compound  space group  theory  result
Pt11Zr9  I4/m, #87  r2SCAN meta-GGA  formation energy -1.10 eV/atom
IrSr3NaO6  R-3c, #167  r2SCAN meta-GGA  largest spin moment within a sphere 0.82 μB; best other order less best altermagnet -5.0 meV per magnetic atom